[binary-encounter-Bethe (BEB) theory on G0W0 levels//ωB97X-D3(BJ)] gaseous GeClBr, name: bromochlorogermylene (remark: not checked against measurements): total electron-impact ionization cross section at 100 eV = 10.6 Å², total electron-impact ionization cross section at 200 eV = 7.84 Å², total electron-impact ionization cross section at 500 eV = 4.35 Å², total electron-impact ionization cross section at 1000 eV = 2.57 Å²
[binary-encounter-Bethe (BEB) theory on G0W0 levels//ωB97X-D3(BJ)] gaseous TiCl2(NH2)2, name: diamidodichlorotitanium (remark: not checked against measurements): total electron-impact ionization cross section at 100 eV = 15.8 Å², total electron-impact ionization cross section at 200 eV = 12.5 Å², total electron-impact ionization cross section at 500 eV = 7.34 Å², total electron-impact ionization cross section at 1000 eV = 4.45 Å²
[binary-encounter-Bethe (BEB) theory on G0W0 levels//ωB97X-D3(BJ)] gaseous ZrH2Cl2, name: dichlorodihydridozirconium (remark: not checked against measurements): total electron-impact ionization cross section at 100 eV = 11.6 Å², total electron-impact ionization cross section at 200 eV = 8.90 Å², total electron-impact ionization cross section at 500 eV = 5.10 Å², total electron-impact ionization cross section at 1000 eV = 3.06 Å²
[binary-encounter-Bethe (BEB) theory on G0W0 levels//ωB97X-D3(BJ)] gaseous LaCl2Br, name: bromodichlorolanthanum (remark: not checked against measurements): total electron-impact ionization cross section at 100 eV = 15.8 Å², total electron-impact ionization cross section at 200 eV = 11.9 Å², total electron-impact ionization cross section at 500 eV = 6.71 Å², total electron-impact ionization cross section at 1000 eV = 3.99 Å²